Calculated properties

We ran r²SCAN+D3(BJ) on an iridium-for-titanium substitution in 1T-titanium disulfide (space group P-3m1, trigonal) (substitution level 1/9) and found that its lattice constant a is 3.368 Å, its mean distance from the doped site to its 6 nearest neighbours is 2.409 Å and its change in volume per atom is -1.445 %.

When the (101) surface of tetragonal Ca5RhPd4 (space group P4/mmm, tetragonal) (10.3 Å thin film) is calculated with hybrid DFT (HSE06), the work function is 2.77 eV.

We ran DFT (r2SCAN) on a neutral Sn vacancy in CaLa2SnN (space group P4/mmm) (30-atom cell) and found that its mean outward shift of the defect site's first shell of neighbours is 0.043 Å and its largest shift of a host atom is 0.084 Å.

We ran HSEsol+SOC on orthorhombic Y4BiTe3 (space group Cmmm, orthorhombic) and found that its density of states within about 0.4 eV of the Fermi level is 0.425 states/eV per atom.

When orthorhombic FeCd6 (space group Cmcm, orthorhombic) is calculated with MACE-MPA-0 (machine-learned potential), the bulk modulus is 50 GPa.

We ran PET-OMat-S (machine-learned potential) on HfTiIrAl8 (space group I4/mmm) and found that its transverse speed of sound in a polycrystal is 3.344 km/s and its elastic Debye temperature is 433.0 K.

We ran r²SCAN+SOC on GaAlAs2 (space group P-3m1) and found that its density of states within about 0.4 eV of the Fermi level is 0.315 states/eV per atom.

When neutral antisite boron on the arsenic sublattice in monoclinic B3NPAs (space group Cm, monoclinic) (24 atoms per supercell) is calculated with DFT-PBEsol, the density of states within about 0.4 eV of the Fermi level is 0.091 states/eV per atom.